compound	system	method	remark	result
the gas-phase reaction SeH(NEtMe) → Se + HNEtMe	-	r2SCAN-D4//PBE0-D3(BJ)	not checked against measurements	reaction enthalpy at 298 K 131.9 kJ mol⁻¹
gas-phase reaction Pd(acac)2 + H2 → PdH(acac) + Hacac	acac: acetylacetonato	ωB97M-V//PBE0-D3(BJ)	not checked against measurements	reaction enthalpy at 298 K 137.8 kJ mol⁻¹; G(products) − G(reactants) at 298 K and 1 bar 108 kJ mol⁻¹; G(products) − G(reactants) at 500 K and 1 bar 86 kJ mol⁻¹; G(products) − G(reactants) at 700 K and 1 bar 66 kJ mol⁻¹
gas-phase reaction Cd(NMe2)2 → CdH(NMe2) + MeN=CH2	-	r2SCAN-D4//PBE0-D3(BJ)	not checked against measurements	reaction enthalpy at 298 K 63.6 kJ mol⁻¹
gas-phase reaction AlH2(CH3O) → AlH3 + HCHO	-	ωB97M-V//PBE0-D3(BJ)	this method missed its lab check	reaction enthalpy at 298 K 223.4 kJ mol⁻¹
gas-phase reaction WCl5 + Si(O)(OSiH3)2 → W(OSiCl(OSiH3)2)Cl4	second reactant: a molecular model of a silanone, which is an Si=O; surface modeled: silica	r2SCAN-D4//ωB97X-D3(BJ)	not checked against measurements; strong spin-orbit coupling is left out	enthalpy of reaction at 298 K -316.9 kJ mol⁻¹
the gas-phase reaction BH2OC(CH3)(CHC(CH3)(O)) → CH3C(O)CHCCH2 + BH2OH	-	PBE0-D3(BJ)	not checked against measurements	reaction enthalpy at 298 K 222.3 kJ mol⁻¹; ΔrS(298 K, 1 bar) 196 J/(mol K)
gas-phase reaction InH2Cl → InH + HCl	-	ωB97M(2)//PBE0-D3(BJ)	not checked against measurements	reaction enthalpy at 298 K 126.1 kJ mol⁻¹
gas-phase reaction GaMe2(OiPr) + NH3 → GaMe(NH2)(OiPr) + CH4	-	ωB97M-V//PBE0-D3(BJ)	not checked against measurements	reaction enthalpy at 298 K -49.4 kJ mol⁻¹; G(products) − G(reactants) at 298 K and 1 bar -48 kJ mol⁻¹; G(products) − G(reactants) at 500 K and 1 bar -48 kJ mol⁻¹; G(products) − G(reactants) at 700 K and 1 bar -47 kJ mol⁻¹
gas-phase reaction Li(NEtMe) → Li(NHMe) + C2H4	-	CCSD(T)//PBE0-D3(BJ)	not checked against measurements	reaction enthalpy at 298 K 83.5 kJ mol⁻¹
gas-phase formation of InH(CH3)2 and AlH2(CH3) from In(CH3)3 and AlH3 via ligand exchange	-	PW6B95-D3(BJ)//ωB97X-D3(BJ)	not checked against measurements	enthalpy of reaction at 298 K -25.1 kJ mol⁻¹
gas-phase reaction HfCpCl3 + Si(OOH)(OSiH3)3 → Hf(OOSi(OSiH3)3)CpCl2 + HCl	second reactant: a molecular model of a hydroperoxide; surface modeled: silica	ωB97M-V//ωB97X-D3(BJ)	not checked against measurements; the new group bends back onto the metal, which a surface may not allow	enthalpy of reaction at 298 K -20.8 kJ mol⁻¹; ΔG of reaction at 100 °C and 1 bar 8.7 kJ mol⁻¹; ΔG of reaction at 200 °C and 1 bar 16.8 kJ mol⁻¹; ΔG of reaction at 300 °C and 1 bar 24.7 kJ mol⁻¹; ΔG of reaction at 400 °C and 1 bar 32.7 kJ mol⁻¹
gas-phase reaction RuO4 + Si(NH2)3 → RuO3 + Si(O)(NH2)3	second reactant: a molecular model of a K centre, which is a threefold Si with an unpaired electron; surface modeled: silicon nitride	PW6B95-D3(BJ)//ωB97X-D3(BJ)	not checked against measurements; the pair has a much lower bound form, so the molecule may stay on the site instead	enthalpy of reaction at 298 K -149.2 kJ mol⁻¹